DFT results

r2SCAN+rVV10 gives a vacuum-separated HfO2 (111) slab containing 5 cation planes and constructed from the cubic structure (space group Fm-3m) (at -1.5% biaxial strain, bare, held to its symmetry) (remark: not checked against measurements; keeps its phase only while its symmetry is held) an out-of-plane distance between metal-ion layers 1 and 2, numbered from each free surface and averaged over the two of 2.920 Å and an out-of-plane distance between metal-ion layers 2 and 3, numbered from each free surface and averaged over the two of 2.972 Å.
r2SCAN+rVV10 gives a free-standing (110) film of 6 cation layers cut from tetragonal (P42/nmc) ZrO2 (indexed on a 3.6 × 3.6 × 5.2 Å cell, with 2 H2O taken up on each face per 26 Å² cell) (remark: not checked against measurements) an out-of-plane distance between metal-ion layers 1 and 2, numbered from each free surface and averaged over the two of 2.541 Å, an out-of-plane distance between metal-ion layers 2 and 3, numbered from each free surface and averaged over the two of 2.537 Å and an out-of-plane distance between metal-ion layers 3 and 4, numbered from each free surface and averaged over the two of 2.545 Å.
r2SCAN+rVV10 predicts that a polar o-phase (Pca21) Hf0.5Zr0.5O2 (001) film with 6 layers of metal ions and vacuum on both sides (polar axis along c, alternating Hf/Zr layers, substitution of 2 F for one O, 1 per face per 26 Å² cell, face polarity labels taken from the as-cut slab) (remark: not checked against measurements; the film left that phase as it relaxed, and what it became depends on the search) has a cation layer 1–2 spacing (numbering from the +P face) of 2.600 Å, a cation layer 2–3 spacing (numbering from the +P face) of 2.640 Å, a cation layer 3–4 spacing (numbering from the +P face) of 2.617 Å, a cation layer 4–5 spacing (numbering from the +P face) of 2.627 Å and a cation layer 5–6 spacing (numbering from the +P face) of 2.634 Å.
r2SCAN+rVV10 gives a substrate-free film of 10 cation layers cut parallel to (0001) from a wurtzite-type AlN crystal (P63mc) (2×2 cell, with 1 × (N³⁻ added on the positive face and N³⁻ taken off on the negative face) per 33 Å² cell) (remark: not checked against measurements) a cation layer 1–2 spacing (numbering from the +P face) of 2.478 Å, a cation layer 2–3 spacing (numbering from the +P face) of 2.483 Å, a cation layer 3–4 spacing (numbering from the +P face) of 2.482 Å, a cation layer 4–5 spacing (numbering from the +P face) of 2.482 Å, a cation layer 5–6 spacing (numbering from the +P face) of 2.483 Å and a cation layer 6–7 spacing (numbering from the +P face) of 2.482 Å.
r2SCAN+rVV10 gives a free-standing (100) film of 6 cation layers cut from brookite (Pbca) TiO2 (indexed on a 9.2 × 5.4 × 5.1 Å cell, with 3 HF taken up on each face per 28 Å² cell) (remark: not checked against measurements) an out-of-plane distance between metal-ion layers 1 and 2, numbered from each free surface and averaged over the two of 2.378 Å, an out-of-plane distance between metal-ion layers 2 and 3, numbered from each free surface and averaged over the two of 2.221 Å and an out-of-plane distance between metal-ion layers 3 and 4, numbered from each free surface and averaged over the two of 2.367 Å.